| Compound | Symmetry | Case | Method | Remark | Result |
|---|---|---|---|---|---|
| triclinic C10H12P2O4 | P-1 | under an applied pressure of 1 GPa | SOGGA11 | - | calculated band gap 3.84 eV |
| orthorhombic RuCrSb2 | Pmc21 | - | r2SCAN | - | volume per atom 19.4 Å^3/atom |
| orthorhombic BaAg2SiTe3Se | Cmm2 | - | r2SCAN | - | volume per atom 30.9 Å^3/atom |
| tetragonal CoB (cobalt monoboride) | I41/amd | - | LDA | - | electronic DOS in a window of about ±0.2 eV centered on the Fermi energy 0.724 states/eV per atom |
| cubic Ca6In2O | Fm-3m | biaxial ε∥ = +2%, (110) plane | r2SCAN | - | electronic DOS in a window of about ±0.2 eV centered on the Fermi energy 0.990 states/eV per atom; strain energy 5.250 meV per atom; average in-plane normal stress (+ tensile, − compressive) 1.517 GPa |
| FeCoPd6 | P4/mmm | at 10 GPa | PBEsol | - | volume per atom 13.3 Å^3/atom |
| Sr4MgO5 | I4/m | - | MACE-MPA-0 (machine-learned potential) | - | formation enthalpy -2.72 eV/atom |
| tetragonal Hf4AgIn3 | I4/mmm | biaxial ε∥ = +3%, (100) plane | vdW-DF-cx | - | electronic DOS in a window of about ±0.2 eV centered on the Fermi energy 0.799 states/eV per atom |
| rhombohedral Fe6IrGa | R-3m | - | PBEsol+DMFT | - | highest long-lived on-site d-electron moment in the paramagnetic (PM) phase 2.230 Bohr magnetons; highest instantaneous on-site magnetic moment of the d electrons 2.582 Bohr magnetons |
| trigonal Ta3Mn8Mg | P3m1 | with the lattice vectors of Ta3Mn8Zn | GAM | - | magnetization M 0.55 μ_B/atom |
| orthorhombic Ga2AlPAs2 | Imm2 | - | PBEsol | doubtful | average electron effective mass 0.08 m₀ |
| VRh3 | Pm-3m | - | vdW-DF-C09 | - | electronic DOS in a window of about ±0.2 eV centered on the Fermi energy 0.591 states/eV per atom; average electron speed at the Fermi level 4.905 10⁵ m/s |